First-principles data

CdSO₄·H₂O (space group P2₁/c, No. 14) by DFT (r2SCAN) => cadmium electric field gradient (V_zz) 5.50 ×10²¹ V/m², η of the EFG at Cd 0.47, sulfur electric field gradient (V_zz) -1.06 ×10²¹ V/m², η of the EFG at S 0.68, absolute value of eQV_zz/h at the sulfur nucleus 1.77 MHz, highest-frequency S NQR line 0.952 MHz
Ag₂SbS₃ (space group Immm, No. 71) by DFT (r2SCAN) => average interband dielectric loss factor ε″ over the 800–2500 nm band 17